DFT results

Crystal; Symmetry; Case; Theory; Remark; Result
Hf2CuGe2; C2/m; (001) surface, 8.6 Å film; TASK; -; density of states within about 0.2 eV of the Fermi level 0.410 states/eV per atom
ordered Zn0.625Cd0.375Te; P1; -; GW (G0W0@r2SCAN); -; theoretical band gap 1.94 eV
Mg2ScBiO6; R3; -; LC-ωPBE; doubtful; theoretical widest gap near the Fermi level 9.532 eV
Ir2RhAl8; -; film, in (001) orientation,, ca. 11 Å thick, in the ordered crystal's own setting; PBEsol+DMFT; -; "largest lasting moment of a d shell in the paramagnet 0.045 μB; largest instantaneous moment of a d shell 1.142 μB; mass enhancement of the quasiparticles 1.012"
In4GaP2As3; C2; Hg substituting for In (next to 3 As and 1 P), 1 in 12; PBEsol+D3(BJ); doubtful: it includes the strain energy of another functional's geometry; substitution energy 1.24 eV
NbAu4; I4/m; (110) surface, 13.5 Å film; WC; -; work function 5.06 eV
chalcopyrite CuBSe2; I-42d; -; HSE06; -; theoretical band gap 2.38 eV
ZrIn2Al(100); I4/mmm; 6.2 Å thick film; PET-OMat-S (machine-learned potential); -; surface energy 1.16 J/m2
Cu2ZnO3; Pmmn; (100) surface, 3.9 Å film; WC; -; ionization energy 5.63 eV
HfSn2S2Se4; -; neutral vacant Se site (next to 2 Hf and 1 Sn) in a sheet, 27 atoms per supercell; PBEsol; -; ionization energy 5.71 eV
PdIn4(101); P4/nbm; 6.4 Å thick film; PBEsol; -; density of states within about 0.2 eV of the Fermi level 0.472 states/eV per atom
ordered MoS0.25Se1.25Te0.5; P3m1; neutral vacant Mo site (site 3 of 4), 36-atom supercell, elemental reference states; r2SCAN+D3(BJ); -; defect formation energy 5.65 eV
β-molybdenum diboride; R-3m; Al substituting for Mo, 1 out of 8; PBEsol; -; substitution energy 1.71 eV
Mg3Sc3Pd2Au; -; film, in (10-10) orientation,, ≈12-Å-thick layer with the outermost Mg substituted by In, indices in the ordered crystal's lattice basis; PBEsol; -; "mean distance to the nearest neighbour 2.704 Å; height between the outermost atoms 10.82 Å; distance from a replaced site to the nearest atom of the rest of the film 2.728 Å"
RaPo3(100); P4/mbm; 16.5 Å thick film; BEEF-vdW; -; ionization energy 4.86 eV
BaZnCr2O8; R-3; neutral Ba vacancy, 48-atom cell; SCAN+rVV10; -; "net spin moment of the cell 2 μB; largest spin moment on one atom 0.135 μB"
Co5NiGe2Si4; Pmm2; Fe substituting for Ni, 1 out of 4; r2SCAN; -; "lattice constant a 3.940 Å; lattice constant b 3.939 Å; lattice constant c 8.556 Å; mean distance from the doped site to its 13 nearest neighbours 2.563 Å; change in volume per atom -0.164 %"
LaSc3Zn4; P4/mmm; -; HSE06; -; density of states within about 0.4 eV of the Fermi level 0.646 states/eV per atom
Ga5Al7; C2/m; neutral vacant Al site (next to 8 Al and 4 Ga), Al-rich limit, 36-atom supercell; LDA; doubtful: it includes the strain energy of another functional's geometry; defect formation energy 0.22 eV
Ag3Pd3InSb; Imm2; -; PET-OMAD-S (machine-learned potential); -; energy of formation -0.21 eV/atom
Zr3RuFe2; P4/mmm; -; PBEsol; -; "lattice constant a 3.168 Å; lattice constant c 9.466 Å"
BaGa4Al3; P4/mmm; -; HSE06; -; energy of formation -0.24 eV/atom
Zr3In(10-10); P6_3/mmc; 10.8 Å thick film; HSE06; doubtful: it includes the strain energy of another functional's geometry; surface energy 1.83 J/m2
D019 Ni3In; -; Mo substituting for Ni, 1 out of 18; PBEsol; -; "density of states within about 0.4 eV of the Fermi level 1.035 states/eV per atom; net spin moment of the cell 0.000 μB; largest spin moment on one atom 0.000 μB"
ordered HfS0.4Se1.2Te0.4; P3m1; As substituting for Te (site 1 of 2), 1 out of 6; rVV10; -; substitution energy 0.91 eV
ordered Sc0.75In0.125Al0.125N; P-42m; neutral vacant Sc site (site 2 of 3), 32 atoms per supercell; HSE06; doubtful: the cell, or its vacuum, may be too small for this result; theoretical widest gap near the Fermi level 1.137 eV
Ti3Al; P63/mmc; Cr substituting for Al, 1 in 6; r2SCAN; doubtful: the moment doesn't fit the electron count, so bands are partly filled on this k-mesh; "net spin moment of the cell 2.078 μB; largest spin moment on one atom 3.267 μB"
FrCuO; Cmcm; -; MS0; -; theoretical band gap 1.32 eV
Na2CdPbO4; P2/m; Al substituting for Pb, 1 out of 4; HISS; doubtful; theoretical widest gap near the Fermi level 1.923 eV
Sn2S3 (tin sesquisulfide); -; two-dimensional crystal; PBEsol; -; electron affinity 4.71 eV
Ta4MoSi3C8; P3m1; neutral vacant C site (site 4 of 8), 48 atoms per supercell; PBEsol; -; density of states within about 0.4 eV of the Fermi level 0.413 states/eV per atom
AgCuGa4; P4/mmm; Pb substituting for Ag, 1 out of 4; PBEsol; -; substitution energy 0.78 eV